Calculated properties

cubic Ge (germanium) (space group Fd3̄m, No. 227), intrinsic-type stacking fault on the (111) plane, with 2×10²⁰ free electrons per cm³ by LDA on r2SCAN geometries (remark: not checked against measurements) => planar fault energy 71.4 mJ/m²
1 ML H(fcc)/Co(0001), HfCl4 adsorbed, 0.84 nm² cell by r2SCAN+rVV10 => dipole moment change per cell upon adsorption (positive end outward = positive) -0.01 e Å, ΔΦ 0.01 eV, ZPE correction to E_ads 0.01 eV, harmonic adsorption entropy at 250 °C and 1 bar -157 J/(mol K)
O-site N dopant in amorphous InGaZnO (In/Ga/Zn = 1/2/1), at an O site originally bonded to Ga at 1.95 Å, Ga at 1.98 Å, Zn at 2.03 Å, In at 2.16 Å, Fermi level at the conduction band minimum, against ½N2 and ½O2 by HSE06 (relaxed in HSE06) (remark: a learned potential made the glass; not checked against measurements, and a related check on crystals missed; one site in one model) => defect formation energy, q = +1 5.30 eV, defect formation energy, q = 0 4.81 eV, defect formation energy, q = -1 3.30 eV
pristine α-Al₂O₃(0001), Si atom (in C4H12NSi; bonded to 2 C and N, and to O of the surface) of the adsorbed product of the step SiMe2(NMe2)2 → SiMe2(NMe2)* + NMe2*, coverage 0.73 per nm² by PBEsol ΔSCF on r2SCAN+rVV10 geometries (remark: not checked against measurements; the product may have lower forms) => Si 2p3/2 binding energy shift with respect to Si bound to 2 N and 2 C in gas-phase bis(dimethylamino)dimethylsilane 0.68 eV
hydroxylated monoclinic HfO2(-111), with 2.3 terminal OH and 2.3 bridging OH per nm², band of the Hf-O stretch of O bonded to C and Hf (mixed with the antisymmetric Hf-O stretch of O bonded to C and two Hf; one mode per cell) at the reacting site after the step O-H* + Hf(OMe)4 → O-Hf(OMe)3* + MeOH, 1.3 nm² cell by rev-vdW-DF2 (remark: the product may have lower forms) => ⟨d⟩ of the stretching bonds 1.943 Å
an isolated pair of neutral V and Br atoms, lowest electronic state found, spin-unrestricted by scalar-relativistic r2SCAN => Nα − Nβ at R = 1.2 Å 6, Nα − Nβ at R = 1.6 Å 4, Nα − Nβ at R = 1.8 Å 4, Nα − Nβ at R = 2 Å 4
rock-salt HfC (space group Fm-3m) by optB88-vdW//rev-vdW-DF2 (remark: not checked against measurements) => heat of formation at 298 K from harmonic phonons -1.050 eV atom⁻¹
α-quartz silica, Sn incorporated on the Si sublattice paired with interstitial Cu, charge +1, atom: Cu with 2 O at 1.89 to 1.92 Å, part of the defect by r2SCAN => ground-state q_Bader(Cu) 0.71 e
gaseous [LiF]2, name: lithium fluoride dimer by CCSD(T)//ωB97X-D3(BJ) (remark: not checked against measurements) => vertical IP 12.52 eV, IE_ad 10.72 eV
organosilica glass (SiCOH) with Si:CH3 = 3:2 (model composition Si₂₇C₁₈O₄₅H₅₄), reaction Si-CH3 + H2 → Si-H + CH4 of one molecule with one Si-CH3 bond, at one 1.83 Å bond picked for a low transition state, with the attacked Si bonded to 3 O and 1 C, and the leaving C to 3 H and 1 Si at angles of 110°, 111° and 113° to the bond by transition-state theory on r2SCAN+rVV10 (remark: not checked against measurements; the glass is a bond-switching model; other bonds change too; no tunnelling or back reaction) => log10(A/s⁻¹) at 900 °C (ZPE term included in A) 10.1
adsorbed H atom on C₆H₆-precovered Ru(0001), C₆H₆ precoverage 1.3 × 10¹⁴ cm⁻², 1.59 nm² cell by r2SCAN+rVV10//rev-vdW-DF2 (remark: the same calculation in rev-vdW-DF2 missed its lab check on clean surfaces) => formation energy referenced to gas-phase H₂ -0.74 eV
a-InGaZnO₄ (low density, 5.53 g/cc), O atom (bonded to 2 In and 1 Ga; to 3 In and 1 Ga without the defect; 3.33 Å from the defect) at an O vacancy holding one H (charge -1; as H on metal; the missing O was bonded to 3 In and 1 Ga; nearest metals Ga at 1.9 Å, In at 2.6 Å, In at 2.7 Å, In at 3.1 Å and Ga at 3.2 Å) by LAK on r2SCAN geometries (remark: such values missed their lab check; a learned potential made the glass; metals trap two of the electrons, and in HSE06 such forms are almost never as stable as charge +1; includes a lasting rearrangement of the glass) => NQCC C_Q for ¹⁷O 4.83 MHz
elementary step CH₂CN* + * → CHCN* + H* on Ni(111) by optB88-vdW//rev-vdW-DF2 (remark: not checked against measurements) => reaction energy at infinite separation of the adsorbed species 0.18 eV
Mo(110), with half a layer of O in threefold hollows (2×1), Zn atom (in C2H5Zn; bonded to C, and to 3 Mo of the surface) of reacted ZnEt2 (split into C2H5Zn (on Mo) and C2H5 (on Mo)), coverage 0.89 per nm² by r2SCAN on r2SCAN+rVV10 geometries (remark: other products may be lower) => ground-state partial charge on Zn from Bader analysis 0.43 e, QTAIM charge of Zn in the presence of the core hole, including the hole's charge 0.66 e, adsorbate Bader electron gain in the core-hole state (overstates charge transfer) 0.81
aqueous Si(NH₂)₃-N(CH₃)SiH₃ + HF + H₃O⁺ reaction (Si–N cleavage, SiCN cluster model), 3 further explicit waters, etchant at 1 mol/L, its parts already together, associative path by ωB97M-V/SMD//B3LYP-D4 (remark: this method missed its lab check; the change with temperature is unreliable; probably overstates the barrier, as another protonated group would leave first; a lower path may exist; ωB97M-V's Si-N barriers are far below those from measured etch rates) => Δ‡G at 80 °C (greatest increase from the reactants or any preceding local minimum) 41.4 kJ mol⁻¹, lg(k/s⁻¹) per bond from Eyring theory at 80 °C and c(preassociated etchant) = 1 mol/L 6.7
w-GaN:In with In at 8.33% of cation sites, stress-free, one quasi-random Ga44In4N48 cell by LDA (remark: not checked against measurements) => unit-cell dimension a 3.182 Å, c 5.183 Å
gas-phase dissociation RuMeCl2 → RuCl2 + CH3 by CCSD(T)//ωB97X-D3(BJ) (remark: not checked against measurements) => BDE(0 K) 1.91 eV
gas-phase dissociative electron attachment e⁻ + Ge(dmamp)2 → Ge(dmamp)⁻ (rearranged) + dmamp, dmamp: 1-dimethylamino-2-methyl-2-propoxo by PBE0-D3(BJ)//ωB97X-D3(BJ) (remark: not checked against measurements) => reaction threshold energy from thermochemistry at 0 K 3.67 eV
amorphous In-Ga oxide (In:Ga = 1:1), Ga atom (bonded to 4 O; 2.92 Å from the defect) at interstitial H (charge -1; as a hydroxyl; nearest metals Ga at 2.4 Å, In at 2.6 Å, Ga at 2.9 Å, Ga at 3.0 Å and Ga at 3.1 Å) by HSE06 on r2SCAN geometries (remark: such values missed their lab check; a learned potential made the glass; metals trap two of the electrons, and in HSE06 such forms are almost never as stable as charge +1; includes a lasting rearrangement of the glass) => ⁷¹Ga quadrupole coupling constant (C_Q) 17.9 MHz
tetragonal Ti₂Rh (space group I4/mmm, No. 139) by r2SCAN (remark: not checked against measurements) => Ti s-orbital share of the PDOS at EF 4 %, Ti p-orbital share of the PDOS at EF 7 %, Ti d-state weight in the summed PDOS at EF 69 %, Rh s-orbital share of the PDOS at EF 3 %, Rh p-orbital share of the PDOS at EF 4 %, Rh d-state weight in the summed PDOS at EF 13 %
clean W(110), surface W atom (bonded to 2 H and 10 W; level with the adsorbate-free surface's top heavy atom) beside reacted PH3 (split into HP (on W) and 2 × H (on W)), coverage 0.88 per nm² by PBEsol ΔSCF on r2SCAN+rVV10 geometries (remark: its lab check passed, but had no case like this; other products may be lower) => W 4f7/2 binding energy (referenced to the Fermi level, calibrated to one measured line) 31.28 eV, ΔBE(W 4f7/2) vs. the substrate peak -0.11 eV
amorphous 3:1:2 indium-gallium-zinc oxide, O atom (bonded to 1 In and 2 Zn; 3.93 Å from the defect) at an O vacancy holding two H (charge 0; as two H on metals; the missing O was bonded to 4 In; nearest metals In at 1.9 Å, In at 2.2 Å, In at 2.4 Å, In at 2.4 Å and Ga at 3.4 Å) by LAK on r2SCAN geometries (remark: such values missed their lab check; a learned potential made the glass) => NQCC C_Q for ¹⁷O 3.92 MHz
amorphous In-Ga-Zn oxide (In:Ga:Zn = 3:1:1), O atom (bonded to 2 In and 1 Ga at 1.82 to 2.18 Å), defect-free, quenched sample 3 by LAK on r2SCAN geometries (remark: such values missed their lab check; a learned potential made the glass) => NQCC C_Q for ¹⁷O 3.36 MHz
Ru-substituted tetragonal WSi₂(112) (Si-terminated, one Si → Ru, site depth 0.5 Å) by r2SCAN+rVV10 on rescaled rev-vdW-DF2 geometries (remark: the same calculation in rev-vdW-DF2 missed its lab check on pure metals) => ΔE_sub (Ru from Ru(s), Si to Si(s)) 0.59 eV, E_seg (vs. equivalent site 4.4 Å deep, negative when this site is preferred) -2.00 eV
bare RuAl(110), N atom (in N2; bonded to N) of reacted N2O (split into N2 (on Ru) and O (on Al and Ru)), coverage 1.00 per nm² by PBEsol ΔSCF on r2SCAN+rVV10 geometries (remark: its lab check passed, but had no case like this; other products may be lower) => N 1s binding energy (referenced to the Fermi level, calibrated to one measured line) 398.61 eV
tetragonal TaSiAs (space group P4/nmm, No. 129), r2SCAN structure by r2SCAN + spin-orbit coupling => areal ballistic conductance for transport normal to the (001) plane 0.189 ×10¹⁵ S/m², areal ballistic conductance for transport normal to the (100) plane 0.187 ×10¹⁵ S/m², areal ballistic conductance for transport normal to the (110) plane 0.190 ×10¹⁵ S/m², areal ballistic conductance for transport normal to the (101) plane 0.198 ×10¹⁵ S/m², areal ballistic conductance for transport normal to the (111) plane 0.196 ×10¹⁵ S/m²
epsilon1-copper germanide (space group Pmmn, No. 59), with the a axis shorter than b by LAK (remark: not checked against measurements) => areal ballistic conductance for transport normal to the (111) plane 0.797 ×10¹⁵ S/m², mean ballistic G/A, averaged over all planes 0.789 ×10¹⁵ S/m²
Mg-Zr co-doped wurtzite AlN with 8.33% Mg and 8.33% Zr on the cation sites, stress-free, one quasi-random Al40Mg4Zr4N48 cell by HSE06 on r2SCAN+rVV10 geometries (remark: this method missed its lab check) => calculated band gap Eg (counting any defect levels) 3.73 eV
interstitial H in amorphous Ga-Zn oxide (Ga:Zn = 1:5) by HSE06 (remark: a learned potential made the glass; not checked against measurements; the RPA puts such levels lower in energy; some of its traps are shallow in r2SCAN, and may ionise in a larger cell) => spread (1σ) of the +1/-1 defect transition level over sites 0.20 eV, standard deviation over sites of the transition level ε(+1/-1), including any exothermic hop at each charge 0.20 eV
bare NiO(100), reaction Ni* + SiCl4(g) → [1 Si in Ni's place, with 2 Cl adsorbed]* + NiCl2(g) at a top Ni atom (originally bonded to 5 O), 1.38 nm² cell by rev-vdW-DF2//r2SCAN+rVV10 (remark: not checked against measurements) => reaction energy of the conversion -0.79 eV
the aqueous cleavage of the Si-O bond of Si(NH2)(OH)2-OSiH3 (a cluster model of silicon oxynitride) by F⁻, 3 further explicit waters, etchant at 1 mol/L, associative path by LC-ωPBE-D3(BJ)/SMD//B3LYP-D4 (remark: this method missed its lab check) => Gibbs free energy of the reactant complex relative to the separated reactants at 25 °C 22.4 kJ mol⁻¹, ΔG_TS1 relative to the sum of the isolated reactants (Si–F bond making, T = 25 °C) 42.4 kJ mol⁻¹, ΔG of the adduct intermediate with respect to the separate reactants at 25 °C 32.9 kJ mol⁻¹, ΔG‡(TS2) with respect to the separated reactants for Si–O bond scission at 25 °C 70.6 kJ mol⁻¹, Gibbs free energy of the product complex relative to the separated reactants at 25 °C 17.5 kJ mol⁻¹
one added water molecule (whole or as two hydroxyls) in amorphous In-Zn oxide (In:Zn = 1:5), at a site beside a void where it rests at charge 0 as two hydroxyls, with O bonded to Zn at 1.94 Å, Zn at 1.98 Å, Zn at 2.30 Å, and O bonded to Zn at 1.97 Å, Zn at 2.16 Å, Zn at 2.22 Å by HSE06 (relaxed in HSE06) (remark: a learned potential made the glass; not checked against measurements, and a related check on crystals missed; one site in one model) => energy of two hydroxyls relative to the intact molecule -1.09 eV